Calculated properties

* Ni6Pt5 (space group P1): DFT (r2SCAN) magnetic moment 0.63 μB/atom